Ir3Mg (I4/mmm, tetragonal), neutral Mg vacancy defect, 32-atom cell; PBEsol; density of states N(E) averaged over approximately EF ± 0.4 eV: 0.753 states/eV per atom